Crystal & Symmetry & System & Functional & Remark & Result \\
\hline
Sc + Hf system (two neutral atoms in free space) & - & lowest-energy state found, with respect to the isolated atoms & scalar-relativistic Hartree-Fock & not checked against measurements; lacks spin-orbit coupling, which matters here & interatomic potential energy U(r) at r = 1 Å 143.6 eV; interatomic potential energy U(r) at r = 1.1 Å 93.15 eV; interatomic potential energy U(r) at r = 1.2 Å 61.91 eV; interatomic potential energy U(r) at r = 1.3 Å 41.30 eV; interatomic potential energy U(r) at r = 1.4 Å 27.71 eV; interatomic potential energy U(r) at r = 1.5 Å 18.74 eV \\
lanthanum platinum borocarbide (LaPt$_2$B$_2$C) & #139 & cell and coordinates from the r²SCAN meta-GGA & r2SCAN & - & resistivity–mean free path product for transport along a, constant-λ approximation 14.1 ×10⁻¹⁶ Ω m²; ρ₀λ product along c (constant mean free path approximation) 11.0 ×10⁻¹⁶ Ω m²; resistivity-mean free path product ρλ in the constant-λ approximation (from the orientationally averaged conductivity) 12.9 ×10⁻¹⁶ Ω m² \\
beta-trisilicon tetranitride & - & Fe$_{\mathrm{Si}}$ center, charge state -2, 4 unpaired electrons, free-carrier scattering neglected, directionally averaged & PBEsol (partly with r2SCAN force constants) + T-matrix and Boltzmann transport & the same calculation in r2SCAN missed its lab check on dopants that give free carriers; the defect's scattering is probably a little low; leaves out scattering by the defect's spin or reorientation; may not be converged in the phonon mesh; rough, as it's largely extrapolated to long waves; this method makes the pure crystal's conductivity far too high; sensitive to a small gap between the defect's levels & 300 K lattice thermal conductivity at a defect density of 1E21 cm-3 22.0 W/m·K \\
B4 zinc monoxide & - & Ni$_{\mathrm{Zn}}$ center, charge +1, spin 3/2, about C3v symmetry, nucleus: Zn with 4 O at 1.95 to 2.04 Å, 3.22 Å from the atom with the most spin, mean of 3 alike & DD-PBE0 on HSE06 geometries & - & C$_Q$(⁶⁷Zn) 13.9 MHz; spin density integrated over the atom's Voronoi cell 0.003 electrons \\
surface reaction CCHCH$_2$CH(O)CHC(ads) + O(ads) → CCHCH(O)CH$_2$CC(ads) + OH(ads) on W(110) & - & - & rev-vdW-DF2 & not checked against measurements & Δ$_r$E for separately adsorbed species 0.30 eV \\
a-GaZnO (Ga:Zn = 1:5) & - & Zn atom (bonded to 4 O; 3.68 Å from the defect) at interstitial H (charge -1; as H on metal; nearest metals Zn at 1.6 Å, Zn at 1.8 Å, Zn at 1.9 Å, Zn at 3.3 Å and Zn at 3.4 Å) & HSE06 on r2SCAN geometries & such values missed their lab check; a learned potential made the glass; usually not the lowest form at this charge & electric quadrupole interaction constant C_Q(⁶⁷Zn) -18.0 MHz \\
lutetium monosilicide (LuSi) & #63 & - & TASK & not checked against measurements & Sharvin conductance per unit area through the (111) plane 0.564 ×10¹⁵ S/m²; direction-averaged specific Sharvin conductance 0.460 ×10¹⁵ S/m² \\
gas-phase dissociative ionization e⁻ + Sn(SiMe3)Cl3 → SnCl3 + SiMe3⁺ + 2 e⁻ & - & - & PBE0-D3(BJ)//ωB97X-D3(BJ) & not checked against measurements & reaction threshold energy from thermochemistry at 0 K 9.29 eV \\
an isolated pair of neutral F and K atoms & - & lowest electronic state found, spin-unrestricted & scalar-relativistic CCSD(T) & unlike r2SCAN's & N$_α$ − N$_β$ at R = 0.4 Å 2 \\
the gas-phase reaction SiMe2(OMe)2 + NH3 → SiMe(NH2)(OMe)2 + CH4 & - & - & r2SCAN-D4//PBE0-D3(BJ) & - & heat of reaction at 298 K (ΔH, negative if exothermic) -66.5 kJ mol⁻¹ \\
OH-terminated m-ZrO$_2$($\bar{1}$11) (4.5 bridging OH nm⁻²) & - & Cl atom (in Cl3Si; bonded to Si) of the adsorbed product of the step O-H* + SiCl4 → O-SiCl3* + HCl, surface coverage 0.75 nm⁻² & r2SCAN ΔSCF on r2SCAN+rVV10 geometries & not checked against measurements; the product may have lower forms & Cl 2p3/2 binding energy minus that of Cl bonded to Si in gaseous SiCl$_4$ -1.67 eV; Cl 2p3/2 XPS shift due to initial-state effects, relative to Si-bound Cl in SiCl$_4$ vapor -0.72 eV; electronic relaxation part of the chlorine 2p3/2 XPS shift, referenced to Cl attached to Si in SiCl$_4$ vapour -0.95 eV \\
bixbyite In2O3 & Ia-3 & F on O's site next to interstitial F, charge +1, spin 1/2, about C1 symmetry, nucleus: In with 5 O at 2.10 to 2.23 Å and 1 F at 2.16 Å, 2.23 Å from the atom with the most spin & PBEsol on HSE06 geometries & - & NQCC of ¹¹⁵In 232 MHz; spin density integrated over the atom's Voronoi cell 0.003 electrons \\
F transfer from adsorbed SiF$_3$N(CH$_3$)$_2$ to the Mo/Si-terminated tetragonal MoSi$_2$(110) surface to give SiF$_2$N(CH$_3$)$_2$* and F* & - & - & harmonic transition-state theory on optB88-vdW//rev-vdW-DF2 & the same calculation in rev-vdW-DF2 missed its lab check on barriers; DFT didn't follow the whole path & log10 k$_{fwd}$ (s⁻¹) at 200 °C 7.6; log10 k$_{fwd}$ (s⁻¹) at 300 °C 8.3; log10 k$_{fwd}$ (s⁻¹) at 400 °C 8.9; lg(k$_{rev}$/s⁻¹) at 300 °C, site-normalised, unit coverages 3.7; log10 of the probability of reaction per surface impingement from the gas at 300 °C -3.3 \\
dicobalt hexacarbonyl tert-butylacetylene adsorbed on fluorinated α-Al2O3(0001), with 15.3 bridging F per nm² & - & molecularly adsorbed at 0.73 per nm² & ωB97M-V//r2SCAN+rVV10 & not checked against measurements & energy of adsorption, negative when adsorption is favorable -0.76 eV \\
amorphous InGaZnO4 (cooled at 270 K/ps) & - & O atom (neighbours Ga at 1.80 Å (which has 3 O), Zn at 1.94 Å (5 O), In at 2.11 Å (6 O); 2.75 Å from the defect) at an O vacancy (charge +1; the missing O was bonded to 1 In, 1 Ga and 2 Zn; nearest metals Ga at 1.8 Å, Zn at 2.1 Å, In at 2.3 Å, Zn at 2.7 Å and Ga at 3.5 Å) & LAK on r2SCAN geometries & a learned potential made the glass; it may ionize in a larger cell; this form is never the stable one in HSE06 & site-projected s spin magnetisation (PAW sphere) 0.005 electrons; l = 1 projected spin population in the atom's PAW augmentation sphere 0.076 electrons \\
a-In–Ga–Zn–O with cation ratio In:Ga:Zn = 2:1:3 & - & O atom (bonded to 3 Zn; 3.28 Å from the defect) at an O vacancy holding two H (charge 0; as two H on metals; the missing O was bonded to 1 In, 1 Ga and 2 Zn; nearest metals Ga at 1.9 Å, Zn at 2.1 Å, Zn at 2.1 Å, In at 2.4 Å and Zn at 3.3 Å) & r2SCAN & such values missed their lab check; a learned potential made the glass & ¹⁷O quadrupole coupling C_Q (eQV_zz/h) -2.00 MHz; EFG tensor asymmetry 0.67 \\
ferroelectric orthorhombic hafnium(IV) oxide & - & Vac$_{\mathrm{O}}$–F$_{\mathrm{O}}$ complex, charge-state-specific ground-state geometry & DD-r2SCAN & not checked against measurements & relaxation volume for q = -1, E$_F$ at the VBM 1.1 Å3; relaxation volume in charge state -1 with the Fermi level at the conduction band minimum -0.7 Å3; biaxial strain coefficient of the formation energy ((001) plane, tensile strain positive) in charge state -1, Fermi energy at the valence-band maximum -5 meV/%; strain coefficient of the formation energy for uniaxial stress along [100], tension positive, charge state q = -1, E$_F$ = VBM 22 meV/% \\
dissociation of SFBr into SF and Br in the gas phase & - & - & B2GP-PLYP-D3(BJ)//ωB97X-D3(BJ) & not checked against measurements & ΔE$_{diss}$(0 K) 2.19 eV \\
amorphous SiO$_2$ surface bearing 4.1 OH groups per nm² & - & reaction [C4H6O2]H* + RuO4 → [C4H6O2]ORuO2(OH)* at a full inhibitor layer of butanoic acid (bound by nPrCOOH + OH* → C4H7O2* + H2O; 3.4 per nm²), lateral cell area 1.45 nm², under 10 Pa of gas & transition-state theory on HSE06-D3(BJ)//r2SCAN+rVV10 & not checked against measurements; its electronic state is in doubt; one patch of a glass that a learned potential made; the slab has a lower form; with estimated vibrations & Arrhenius activation energy for reaction from the adsorbed state (250 °C) 0.93 eV; log10 of the forward rate constant from the adsorbed state (s⁻¹) at 250 °C 3.4; log10 of the backward rate constant (s⁻¹) at 250 °C -11.2; log10 of the reactive sticking coefficient at 250 °C -8.0 \\
gas-phase reaction between IrH(CO)$_4$ and OH yielding Ir(CO)$_4$ and H$_2$O by abstraction & - & - & ωB97X-D3(BJ) & - & internuclear separation of the reacting Ir–H bond in the first reactant 1.62 angstrom; MBO(Ir–H) for the reacting bond in the first reactant 0.76; Hirshfeld stockholder charge of the first reactant's iridium atom -0.02 e \\
orthorhombic antipolar Hf$_{0.5}$Zr$_{0.5}$O$_2$ (space group No. 61, Pbca) containing titanium on 12.5% of its cation sites & - & fully relaxed Hf$_{14}$Zr$_{14}$Ti$_4$O$_{64}$ supercell, one special quasi-random structure & r2SCAN & not checked against measurements & calculated bandgap (counting any defect levels) 3.3 eV \\
B-O bond breaking by aqueous HF etchant in a B(OH)$_2$-OSi(OH)$_3$ cluster model of BSG (borosilicate glass) & - & 1 M etchant, 3 more waters treated explicitly, associative channel & ωB97M-V/SMD//B3LYP-D4 & this method missed its lab check & ΔE$_{el}$(separated reactants → product complex) -47.1 kJ mol⁻¹ \\
amorphous In-Ga-Zn oxide (In:Ga:Zn = 1:1:2) & - & O atom (bonded to 1 In, 1 Ga and 1 Zn at 1.83 to 2.12 Å), defect-free, quenched sample 5 & r2SCAN with semicore states & such values missed their lab check; a learned potential made the glass & ¹⁷O quadrupole coupling C_Q (eQV_zz/h) 5.65 MHz \\
wurtzite Al$_{0.67}$Sc$_{0.33}$N with Mg on 6.25% of the cation sites and compensating vacancies on 2.08% of the N sites & - & fully relaxed Al$_{29}$Sc$_{16}$Mg$_3$N$_{47}$ supercell, one special quasi-random structure & r2SCAN & - & ε$_⊥$(0) relative to c at fixed strain 9.61; ε$_{33}$^S (static) 13.33 \\
the aqueous cleavage of the Si-Si bond of Si(SiH3)(PH2)(OH)-SiH3 (a cluster model of silicon with phosphorus) by HF2⁻ & - & 3 further explicit waters, etchant at 1 mol/L, associative path & r2SCAN-D4/SMD//B3LYP-D4 & this method missed its lab check & Gibbs energy change ΔG for forming the prereaction complex from the separated reactants at 25 °C 14.4 kJ mol⁻¹; free energy of activation from the separated reactants to the first transition state at 25 °C (Si–F bond formation with 2 hydrogen transfers) 43.6 kJ mol⁻¹; ΔG(separated reactants → intermediate adduct) at 25 °C 32.7 kJ mol⁻¹; ΔG(25 °C) for separated reactants → TS2 (3 H transfers accompanying Si–Si cleavage) 73.3 kJ mol⁻¹; Gibbs energy ΔG of the post-reactive complex relative to the reactants at infinite separation (25 °C) -86.5 kJ mol⁻¹ \\
wurtzite Ga$_{0.75}$Sc$_{0.25}$N containing 4.17 at.% indium relative to total cations & - & fully relaxed Ga$_{34}$Sc$_{12}$In$_2$N$_{48}$ supercell, one special quasi-random structure & LDA & not checked against measurements & open-circuit LA velocity along c, v$_L$^D 7.17 km/s \\
a-In–Ga–Zn–O with cation ratio In:Ga:Zn = 2:1:2 & - & O atom (bonded to 3 In and 1 Ga; 2.56 Å from the defect) at an O vacancy holding one H (charge +1; as H on metal; the missing O was bonded to 3 In and 1 Ga; nearest metals Ga at 1.9 Å, In at 2.2 Å, In at 2.4 Å, In at 2.5 Å and Ga at 3.4 Å) & LAK on r2SCAN geometries & such values missed their lab check; a learned potential made the glass & ¹⁷O quadrupole coupling C_Q (eQV_zz/h) -1.85 MHz \\
atomic H adsorbed on Al-terminated θ-CuAl2(001) precovered with 10.9 F per nm² & - & simulation cell of 1.46 nm² in the surface plane & rev-vdW-DF2 & the surface itself rearranges; the layer has a lower arrangement that the search missed; the search may have missed a lower arrangement of the layer; may include a further rebuilding of the surface & d$_{min}$(H–Al), adsorbate H to surface Al 1.69 angstrom \\
bond scission of adsorbed CH$_3$C(O)$_2$CHC(CH)O that gives CH$_3$C(O)$_2$CC(CH)O* and H* on ruthenium (10$\bar{1}$5) & - & - & harmonic transition-state theory on RPBE//rev-vdW-DF2 & - & log10 k$_{fwd}$ (s⁻¹) at 200 °C 7.0; log10 k$_{fwd}$ (s⁻¹) at 300 °C 8.1; log10 k$_{fwd}$ (s⁻¹) at 400 °C 8.9; lg(k$_{rev}$/s⁻¹) at 300 °C, site-normalised, unit coverages 5.6 \\
OH-terminated a-WO$_3$ (4.1 OH/nm²) as a model for tungsten native oxide & - & reaction MoCl5 → MoCl4* + Cl* at a full inhibitor layer of bis(dimethylamino)dimethylsilane (bound by SiMe2(NMe2)2 + 2 H* → SiC4H13N* + C2H7N; 2.0 per nm²), lateral cell area: 1.46 nm² & HSE06-D3(BJ)//r2SCAN+rVV10 & not checked against measurements; from a constrained structure, not a true saddle; one patch of a glass that a learned potential made; other bonds change too; the reference layer relaxed to a lower form & saddle-point energy relative to the isolated reactants -0.41 eV; TS energy on the inhibited surface relative to that on the uninhibited surface, each at its best site 0.53 eV \\
pristine C54-TiSi$_2$(001) & - & reaction Hf(NMe2)4 → Hf(NMe2)3* + NMe2* (Hf(NMe2)4 = tetrakis(dimethylamido)hafnium) at a full inhibitor layer of acetic acid (bound by AcOH → C2H3O2* + H*; 3.2 per nm²), less one molecule per cell,, lateral cell area: 1.57 nm² & r2SCAN+rVV10 & not checked against measurements; other bonds change too; the slab has a lower form & E(adsorbed products) − E(separated reactants) 0.13 eV \\
V-phase Sc$_2$AlSi$_2$ & - & cell and coordinates from the r²SCAN meta-GGA & HSE06 + Boltzmann transport with a constant mean free path & the same calculation in r2SCAN missed its lab check & ordinary R$_H$ at 295 K (H ∥ a, low-field limit, negative if electron-like) 3.68 ×10⁻¹⁰ m³/C; R$_H$ (ordinary, B → 0, B ∥ c, T = 295 K, negative if electron-like) -7.76 ×10⁻¹⁰ m³/C; ordinary R$_H$ at 295 K (low-field limit, directional average, negative if electron-like) -0.132 ×10⁻¹⁰ m³/C \\